First-principles data

PBEsol on HSE06 geometries gives a C-on-Si antisite defect adjacent to vanadium on the Si site in 4H-silicon carbide (P6₃mc, #186) (4H polytype, charge -1, spin 1, on the quasi-cubic site of Si and the quasi-cubic site of Si, about C1 symmetry, nucleus: Si with 4 C at 1.85 to 1.90 Å, 3.03 Å from the atom with the most spin) a spin-up minus spin-down electron count in the atom's Voronoi cell of 0.012 electrons.
r2SCAN on HSE06 geometries predicts that N on the O site adjacent to Ti on the Hf site (N_O–Ti_Hf) in monoclinic hafnium oxide (P2₁/c, #14) (charge +2, spin 1/2, on the O site with 3 Hf at a mean 2.08 Å, about C1 symmetry, nucleus: Hf with 7 O at 2.06 to 2.26 Å, 3.1 Å from the atom with the most spin) has a spin-up minus spin-down electron count in the atom's Voronoi cell of 0.007 electrons.
PBEsol on HSE06 geometries gives Pt on a lattice site adjacent to Zn on a lattice site (Pt_Si–Zn_Si) in silicon-I (charge -1, spin 1/2, about Cs symmetry, nucleus: Pt with 3 Si at 2.32 to 2.34 Å and 1 Zn at 2.54 Å, part of the defect and with the most spin) (remark: sensitive to the k-mesh) a spin-up minus spin-down electron count in the atom's Voronoi cell of 0.080 electrons.
DD-PBE0 on HSE06 geometries predicts that Y on the Zr site (Y_Zr) in HfZrO₄ (HZO) (Pc, #7) (polar orthorhombic phase, Hf and Zr in alternate (001) planes, charge +1, spin 1, about C1 symmetry, nucleus: Y with 8 O at 2.14 to 3.04 Å, part of the defect, 2.38 Å from the atom with the most spin) (remark: a lower, rearranged state exists) has a spin-up minus spin-down electron count in the atom's Voronoi cell of -0.005 electrons.